Simulation summary

1. Al3 Cu3 Ni2 (#189), (10-10) surface plane, 16.8-Å-thick slab: GGA-PBEsol computed VBM–CBM gap 0.00 eV
2. TaS2 (tantalum disulfide) (#166), substitutional Te impurity at the S site (Te(S)) (site 2 of 2), 1 out of 16: r²SCAN (remark: doubtful: it includes the strain energy of another functional's geometry) substitutional energy 1.36 eV
3. C1 Ge4 Si5 (#82): GGA-PBEsol cell volume per atom 18.4 Å³/atom
4. Hf5S8Se2 (P3m1), N substituting for S (site 6 of 8), 1 in 24: rev-vdW-DF2 computed ε(lowest unoccupied) − ε(highest occupied) 0.000 eV
5. Mo1 Nb4 Si3 (#15), neutral missing Mo atom (v(Mo)), supercell of 32 atoms: MS-PBEl DOS within ~0.4 eV of E_F 0.591 states/eV per atom
6. Ca3 La3 Pd4 (#5), neutral missing La atom (v(La)) (site 1 of 2), supercell of 30 atoms: r²SCAN DOS within ~0.4 eV of E_F 0.624 states/eV per atom
7. bowieite (rhodium(III) sulfide), (0 1 0) surface plane, 8.9-Å-thick slab: r²SCAN IP 5.63 eV
8. Cd3 Hg1 S4 (#38): GGA-PBEsol modulus of rigidity (Hill average) 17.02 GPa, modulus of elasticity (Hill average) 46.73 GPa, VRH Poisson's ratio 0.373, isotropic aggregate V_P 3.895 km/s, v_t (polycrystal) 1.754 km/s, θ_D from the mean sound velocity 201.4 K
9. Fe4 Mg1 Sn6 (#121), (0 0 1) surface plane, 9.5-Å-thick slab: HSE (remark: doubtful: it includes the strain energy of another functional's geometry) surface formation energy 0.55 J m-2
10. Ge1 Mn5 (#65), (1 0 0) surface plane, 3.7-Å-thick slab: GGA-PBEsol (remark: doubtful) WF 4.73 eV
11. Hf3NbAl2C2 (P3m1), (11-20) surface, 8.0 Å film: GGA-PBEsol WF 3.30 eV
12. Ge1 O4 Si1 (#47): SCAN+rVV10 conduction-band effective mass 0.37 m0
13. TiB (titanium monoboride) (#63), (1 0 0) surface plane, 9.8-Å-thick slab: r²SCAN DOS within ~0.2 eV of E_F 0.479 states/eV per atom
14. F6 K1 Rh1 (#166): HSE net magnetic moment μ 0.25 μ_B/atom
15. Ag3 Al4 In1 La2 (#115), substitutional Au impurity at the Ag site (Au(Ag)) (5-fold site), 1 out of 12: r²SCAN unit-cell parameter a 4.452 Å, c 11.01 Å, average bond length at the dopant site (5 nearest neighbors) 2.575 Å, relative change in volume per atom -0.178 %
16. Ni5 Si1 (#189), (10-10) surface plane, 11.0-Å-thick slab: GGA-PBEsol surface formation energy 2.75 J m-2
17. Zr3FeAl3Si2 (P-62m), Hf substituting for Zr, 11.1% Hf: r²SCAN DOS within ~0.4 eV of E_F 0.592 states/eV per atom
18. C1 Si2 Sn1 (#42): HSE computed VBM–CBM gap 0.47 eV
19. ErNi2P2 (I4/mmm), Zn substituting for Ni, 25% Zn: PBEsol+DMFT largest long-lived d-shell local moment in the paramagnetic state 0.041 μB, highest instantaneous on-site magnetic moment of the d electrons 0.951 μB
20. Y2CdGe2 (P4/mbm): r2SCAN+SOC DOS within ~0.4 eV of E_F 0.272 states/eV per atom
21. As2 Bi1 La4 Sb1 (#10), neutral missing La atom (v(La)) (next to 3 As, 2 Bi and 1 Sb), supercell of 32 atoms: HSE DOS within ~0.4 eV of E_F 0.280 states/eV per atom
22. Ag2Cu4Al (R3m): BLYP DOS within ~0.4 eV of E_F 0.286 states/eV per atom
23. LaVNiP2 (I-4m2), neutral La vacancy, 25-atom cell: GGA-PBEsol DOS within ~0.4 eV of E_F 0.731 states/eV per atom, spin polarization ratio near the Fermi energy 9.55 %, net μ_spin per cell 4.548 μB, maximum local spin moment 0.719 μB
24. N2 Na1 Ta1 (#122): HSE unit-cell parameter a 5.343 Å, c 8.790 Å, theoretical density 6.139 g/cm3, average nearest-neighbour interatomic distance 2.075 Å, smallest interatomic separation 1.933 Å